Calculated properties

crystal & system & method & remark & result \\
\hline
amorphous SiO2 bearing 4.1 OH groups per square nanometer & C atom (in C7H6O; bonded to H, O and C, and to O of the surface) of reacted benzaldehyde (inserted into a surface Si-O bond), adsorbate coverage of 0.69 per nm² & PBEsol ΔSCF on r2SCAN+rVV10 geometries & its lab check passed, but had no case like this; one small patch, and a learned potential made the glass; the surface is metastable, as it has a lower form; other products may be lower & C 1s binding energy (referenced to the vacuum level of the adsorbate-free surface, calibrated to one measured line) 293.94 eV \\
HBr-mediated In–Sb bond scission in the InSb model cluster InCl2(H2O)-SbH2 in water & 1 M pre-complexed etchant, +3 explicit H2O, new metal-ligand bond forms first & r2SCAN-D4/SMD//B3LYP-D4 & this method missed its lab check; includes the metal's uptake of water; the metal may hold too few waters & ΔG(separated reactants → product complex) at 25 °C 12.2 kJ mol⁻¹ \\
Cu on W's site in free-standing monolayer 2H-WSe2 & - & HSE & a lower bound, as the guest's own compounds aren't counted; not checked against measurements & neutral dopant formation energy in W-rich conditions with fcc Cu as the dopant reference 4.93 eV; neutral dopant formation energy in Se-rich conditions with fcc Cu as the dopant reference 2.99 eV \\
non-crystalline In–Ga–Zn oxide with [In]:[Ga]:[Zn] = 4:2:3 & O atom (bonded to 3 In; 3.14 Å from the defect) at an O vacancy holding one H (charge -1; as H on metal; the missing O was bonded to 1 In, 1 Ga and 2 Zn; nearest metals Zn at 1.6 Å, In at 2.0 Å, In at 2.2 Å, Zn at 2.3 Å and Ga at 3.0 Å) & r²SCAN & not checked against measurements; a learned potential made the glass; it may ionize in a larger cell; metals trap two of the electrons, and in HSE06 such forms are almost never as stable as charge +1; without the cell's charged background, about 0.2 eV higher per unit of positive charge; with the core hole its sign may differ & initial-state O 1s core-level binding energy shift relative to the O average in the defect-free film -0.26 eV; O 1s binding energy shift in the initial-state approximation, relative to the same atom without the defect 0.07 eV \\